Simulation summary

* the reaction Ti(C2H4)F3* → TiF3* + C2H4* on Al-terminated γ-TiAl(110): optB88-vdW//rev-vdW-DF2 (remark: this method puts whole depositions too far uphill) reaction energy with each species adsorbed separately 0.79 eV
* porous organosilicate glass (SiCOH) with two methyl groups to three Si (modelled as Si27C18O45H54), reaction Si-CH3 + H2O → Si-OH + CH4 of one molecule with one Si-CH3 bond, lowest found in a search over such bonds: r2SCAN+rVV10 (remark: this method missed its lab check on reaction energies; the glass is a bond-switching model) reaction energy ΔE (from the isolated molecule and bare glass, byproduct released as gas, negative if favorable) -1.29 eV